First-principles data

Task: estimate the rev-vdW-DF2 result for the band of the Ga-O stretch of O bonded to Ga and Hf (the higher in wavenumber of 2 such; one mode per cell) at the reacting site after the step Hf-O-H* + GaMe3 → Hf-O-GaMe2* + CH4 (earlier: HfCl4 binds at O-H and loses Cl as HCl, then H2O replaces the grafted group's Cl with OH, releasing HCl (three times)) on hydroxylated α-cristobalite SiO$_{2}$(101) (single silanols, 4.9 OH/nm²) (cell area 1.6 nm²) (remark: not checked against measurements; the product may have lower forms).
Answer: infrared band strength per cell for out-of-plane polarisation 1.1 km/mol